DFT results

Within r2SCAN meta-GGA, boron-site phosphorus in IrNi2InB (space group P2/m) (1 in every 6 substituted) is found to have a density of states within about 0.4 eV of the Fermi level of 0.443 states/eV per atom.

Within HISS, silver-site magnesium in CaAu10Ag2 (space group P-1) (1 in every 4 substituted) is found to have a density of states within about 0.4 eV of the Fermi level of 0.223 states/eV per atom.

Within HSE06 hybrid DFT, a neutral C interstitial in Y5PdAl4 (space group P4/mmm) (40-atom cell) is found to have a density of states within about 0.4 eV of the Fermi level of 0.358 states/eV per atom.

Within HSE06 hybrid DFT, Nb (space group Im-3m) is found to have a density of states within about 0.4 eV of the Fermi level of 1.212 states/eV per atom.

Platinum-site palladium (4-fold site) in Ca2Pt3AlSi4 (space group C222) (1 in every 9 substituted) was studied in r2SCAN meta-GGA, where its density of states within about 0.4 eV of the Fermi level equals 0.327 states/eV per atom.

Within GGA-PBEsol, Y2Ru3Ni (space group R-3m) is found to have a density of states within about 0.4 eV of the Fermi level of 0.870 states/eV per atom.

A neutral silicon-on-gold antisite in Pd2AuSi4 (space group R-3m) (28-atom simulation cell) was studied in WC, where its density of states within about 0.4 eV of the Fermi level equals 0.319 states/eV per atom.

Heusler ScCu2Al was studied in vdW-DF-cx, where its density of states within about 0.4 eV of the Fermi level equals 0.401 states/eV per atom.